[r²SCAN+rVV10] Y2MgSb4 in P-4m2: color coordinate L* = 71, a* = 1, CIELAB yellow-blue coordinate b* = -2, C* = 2
[DFT-HSE06] Sr4AsPBr2 in P2/m: calculated bandgap energy = 2.08 eV
[r²SCAN+rVV10] Pu2CuKTe4 in Cmcm: abs(m_spin) on Pu (SOC) = 4.78 μB
[DFT-r2SCAN] MnK2H9 in P-62m: V/N = 10.9 A^3/atom
[r²SCAN+U] MoAgLiCl6 in P-31c: magnetic moment per atom = 0.22 μB/atom
[r²SCAN+rVV10] Ag4SbTe2 in C2: Fermi-level density of states g(EF) in the presence of SOC = 0.28 per eV per atom
[DFT-r2SCAN] Ga3IrLa3Ge2 in P-62m: magnitude of the Ga quadrupole coupling constant = 41.5 MHz, highest Ga NQR frequency = 20.9 MHz, principal EFG component Vzz at the Ge site = -15.4 ×10²¹ V/m², EFG asymmetry parameter η at the Ge site = 0.00, magnitude of the Ge quadrupole coupling constant = 72.9 MHz, highest Ge NQR frequency = 12.2 MHz
[DFT-r2SCAN] RhCu2SeS2 in C2/m: DOS at EF = 0.59 per eV per atom